DFT results

With rev-vdW-DF2//r2SCAN+rVV10, we obtain for the reaction O-H* + HfCl4 → O-HfCl3* + HCl at a full inhibitor layer of acetic acid (bound by AcOH + OH* → C2H3O2* + H2O; 0.7 per nm²) on methyl-functionalized amorphous SiO$_2$ (model of SiOCH) with 2.8 Si-CH$_3$/nm² and 1.4 OH/nm² (1.45 nm² cell) (remark: not checked against measurements; one patch of a glass that a learned potential made; the slab may have a lower form) an energy of the transition state with respect to the separated reactants of 0.36 eV, an activation barrier from the adsorbed state of 1.24 eV, an E$_{TS}$(inhibited) − E$_{TS}$(uninhibited), each at its best site of 0.58 eV, a ΔE$_{rxn}$ (separated reactants → adsorbed products) of 0.14 eV and a net reaction energy with reactants and products at infinite separation of 0.37 eV.